Simulation summary

Formula; System; Theory; Remark; Result
reaction Ru(cymene)(chd)* → Ru(cyclo[C(C(CH3)2)CHCHC(CH3)CHCH])(chd)* + H* on Ru(10-11); chd: 1,3-cyclohexadiene, cymene: p-cymene; optB88-vdW//rev-vdW-DF2; this method puts whole depositions too far uphill; reaction energy (each species adsorbed separately) -2.80 eV
Al(Me-amd)(CH3)* → Al(CH3)* + Me-amd* on Al/Rh-terminated RhAl(110); Me-amd: N,N'-dimethylacetamidinate; RPBE//rev-vdW-DF2; this method puts whole depositions too far uphill; reaction energy (each species adsorbed separately) 0.17 eV
the reaction IrCl(CO)3* + Zn* → Ir(CO)3* + ZnCl* on Ir(111); -; RPBE//rev-vdW-DF2; this method puts whole depositions too far uphill; reaction energy (each species adsorbed separately) -1.06 eV
otherwise H-covered Si(001)-2×1; "reaction AsH2* + H* → AsH* + H2(g) (elimination from an adsorbed fragment; the group's H leaves with the other site's H) at the two atoms of one dimer (Ge-AsH2 and Ge-H), 2.36 nm² cell"; r2SCAN+rVV10; not checked against measurements; reaction energy (to the separated products, at the best site found) 0.85 eV
N2O* → NO* + N* on Rh(111); -; rev-vdW-DF2; not checked against measurements; reaction energy (each species adsorbed separately) -1.91 eV
dissociation of adsorbed AlH(N(CH3)2) into adsorbed AlH and adsorbed N(CH3)2 on Al/Ir-terminated IrAl(110); -; r2SCAN+rVV10//rev-vdW-DF2; "this method puts whole depositions too far uphill; a bond is so stretched that an adsorbate may be little more than its pieces"; reaction energy (each species adsorbed separately) 0.95 eV
the reaction MoCp(CO)2(NO)* + O* → Mo(cyclo[CCHCHCHCH])(CO)2(NO)* + OH* on Mo(111); -; rev-vdW-DF2; this method puts whole depositions too far uphill; reaction energy (each species adsorbed separately) 0.94 eV
splitting of surface-bound Si3H8 into adsorbed SiH3SiHSiH3 and one hydrogen adatom on the silicon-terminated (111) face of C54-structure TiSi2 precovered with 8.8 extra silicon atoms per square nanometer; supercell area of 1.36 nm²; r2SCAN+rVV10//rev-vdW-DF2; not checked against measurements; reaction energy (each species adsorbed separately) -0.89 eV
otherwise H-covered 4H-SiC(0001) with bilayer steps; reaction F* + H* → HF(g) (recombinative desorption) at an atom of a step's edge and the lower terrace's nearest (C-F and Si-H), 2.62 nm² cell; HSE06-D3(BJ)//r2SCAN+rVV10; not checked against measurements; "reaction energy (to the separated products) 2.12 eV; reaction energy (to the adsorbed products, before desorption) 1.85 eV; desorption energy of the gaseous product 0.27 eV"
the reaction Mo(CO)3* → Mo(CO)2* + CO* on Si-terminated tetragonal MoSi2(112); -; rev-vdW-DF2; this method puts whole depositions too far uphill; reaction energy (each species adsorbed separately) 0.52 eV
amorphous Al2O3 with 7.2 OH per nm²; reaction O-H* + InCp → O-In* + CpH (InCp = (cyclopentadienyl)indium), 1.11 nm² cell; ωB97M-V//r2SCAN+rVV10; "not checked against measurements; one patch of a glass that a learned potential made; the slab has a lower form"; "reaction energy (from the separated reactants to the adsorbed products) -0.93 eV; reaction energy (from the separated reactants to the separated products) -0.41 eV; desorption energy of the gaseous product 0.52 eV"
amorphous SiO2 with 4.1 OH per 100 Å² of surface; "reaction O-H* + Ru(tmm)(CO)3 → O-Ru(CO)3(tmm·H)* (Ru(tmm)(CO)3 = tricarbonyl(trimethylenemethane)ruthenium) at a full inhibitor layer of butyl(dimethylamino)dimethylsilane (bound by SiMe2(nBu)(NMe2) + H* → SiC6H15* + C2H7N; 2.1 per nm²), less one molecule per cell,, surface cell area 1.45 nm²"; rev-vdW-DF2//r2SCAN+rVV10; "not checked against measurements; one patch of a glass that a learned potential made; the slab has a lower form"; reaction energy (from the separated reactants to the adsorbed products) -0.45 eV